Computed values

Calculations on Tc2Si (space group I4/mmm) with r2SCAN yield a lowest mode Grüneisen parameter among Γ-point phonons above 50 cm⁻¹ of 1.89, a Grüneisen parameter γ of the highest Γ-point mode of 2.22, a slope of wavenumber versus pressure for the highest mode at the Brillouin zone centre of 2.56 cm⁻¹ per GPa, a highest Γ-point phonon frequency without LO–TO splitting of 340 cm^-1, a pressure coefficient of the highest-frequency Raman mode of 1.91 cm⁻¹ per GPa and a bulk modulus under hydrostatic pressure of 296 GPa.
With r2SCAN, we obtain for the (100) surface of PtVO4 (space group I41md) a surface energy per unit area of 0.80 J/m².
With r2SCAN, we obtain for Ba2AmTiO6 (space group P4/mmm) a highest magnetic moment on any atom of 4.43 Bohr magnetons and a spontaneous magnetization of 0.00 T.
Calculations on La5Fe2B6 (space group R-3m) with r²SCAN+rVV10 yield a net magnetic moment μ of 0.00 μB per atom.
With r²SCAN+DMFT at 600 K with a fixed double counting, paramagnetic, from the conductivity under 0.5 eV, we obtain for tetragonal LaMn4Si4Y (space group #123) a ħω_p (DMFT, σ(ω) integrated from 0 to 0.5 eV) of 3.03 eV.
Calculations on orthorhombic NiP2Ta (space group #62) with r2SCAN yield a ρ_calc of 9.18 g/cm^3, a decomposition energy (negative if stable) of 8 meV atom⁻¹, an energy of cohesion of 5.59 eV/atom and a D(E_F) of 0.26 per eV per atom.
Calculations on SrLa2WO7 (space group P21/c) with HSE06 yield a cell volume per atom of 14.2 A^3/atom.
With r2SCAN, we obtain for the (1 0 1) surface of monoclinic AsCd2P3Si2 (space group #5) a surface energy per unit area of 0.78 J/m².
With linear response in r²SCAN, we obtain for hexagonal Ba2CuZn (space group #194) a dimensionless e-ph coupling constant of 0.49.
Calculations on cubic N8ScZr6 (space group #225) (compare: mixture) with RPBE yield a V_0 (RPBE) of 12.75 A^3/atom and a ΔE_f (RPBE) of -1.489 eV/atom.
Calculations on Heusler AlNi2Ta with r2SCAN yield a ΔE_f of -0.47 eV/atom.
Calculations on DyRuB2 (space group Pnma) with r2SCAN yield a ρ_calc of 9.58 g/cm^3, a decomposition energy (negative if stable) of -3 meV atom⁻¹ and a D(E_F) of 0.63 per eV per atom.
Calculations on rhombohedral As4CdGa4S (space group #160) with Boltzmann equation in r²SCAN+rVV10 yield a ratio of coherence conductivity κ_c to total lattice thermal conductivity κ_L at room temperature (BTE with the r2SCAN functional) of 0.75 %, a r2SCAN Boltzmann-transport lattice thermal conductivity anisotropy (highest/lowest direction) at room temperature of 2.04, a lattice thermal conductivity along the least conductive direction at room temperature (dispersion-corrected r2SCAN) of 9.05 W m-1 K-1, a mean fractional phonon linewidth at room temperature from r²SCAN Boltzmann transport calculations of 0.73 % and an average κ_L at room temperature (BTE, r2SCAN) of 15.32 W m-1 K-1.
With r²SCAN+rVV10, we obtain for rhombohedral Ba2LiRh (space group #160) a ΔE_f of -0.12 eV/atom.
Calculations on Zr3Al2O (space group P4132) with r2SCAN (remark: without scattering by electrons; metallic, and in good metals electrons carry most of the heat; the lattice part leaves out scattering by electrons, so may be too high) yield a κ_ph,a (300 K, r2SCAN BTE) of 9.90 W m-1 K-1, a b-axis lattice thermal conductivity at room temperature from the Boltzmann transport equation with r2SCAN of 9.90 W m-1 K-1, a phonon thermal conductivity along the c axis at room temperature from r2SCAN Boltzmann transport calculations of 9.90 W m-1 K-1, a direction-averaged phonon thermal conductivity of the isotopically pure crystal at room temperature from the Boltzmann transport equation with r2SCAN of 10.23 W m-1 K-1 and a largest principal value of the lattice thermal conductivity tensor at room temperature calculated with the r²SCAN functional of 9.90 W m-1 K-1.
With PBEsol, we obtain for the (1 0 0) surface of orthorhombic Ho5Sb2Tl2 (space group #64) a surface energy per unit area of 0.84 J/m².
Calculations on hexagonal MoSn2 (space group #180) with r²SCAN+rVV10, from the Fermi surface yield a mean free-carrier plasma frequency ω_pl of 2.47 eV.
With r2SCAN, we obtain for tetragonal Ga4Sb2SeSn (space group #121) a net magnetic moment μ of 0.00 μB per atom.
With r2SCAN, we obtain for cubic Al7Ca6O16 (space group #220) a net magnetic moment μ of 0.00 μB per atom.
With HSE06+D3, we obtain for orthorhombic BLi3S3 (space group #62) a net magnetic moment μ of 0.00 μB per atom.
Calculations on chalcopyrite BeP2Si with strained cells' stresses (r²SCAN) yield a longitudinal modulus used as AMSET input of 201 GPa.
With r2SCAN, we obtain for orthorhombic Ca2Ge an electron effective mass in the lightest direction of 0.15 mₑ, an electron effective mass in the heaviest direction of 0.74 mₑ, a CB to CB+1 separation ΔE at the CBM k-point of 0.74 eV, a smallest vertical gap to the next band up among states near the conduction band edge of 0.58 eV, an energy separation between the CBM and the opposite-spin conduction band edge of 0.00 eV and a hole effective mass in the lightest direction of 0.19 mₑ.
With r²SCAN with the coupling to phonons, we obtain for monoclinic NiPdSi2 (space group #11) an electronic heat capacity coefficient calculated with r2SCAN, after any correction for spin-orbit interaction of 3.75 mJ/(mol K²).
With r2SCAN, we obtain for orthorhombic BaCu2Ge (space group #59) a ρ_calc of 6.42 g/cm^3, a decomposition energy (negative if stable) of 60 meV atom⁻¹, an energy of cohesion of 3.73 eV/atom and a D(E_F) of 0.25 per eV per atom.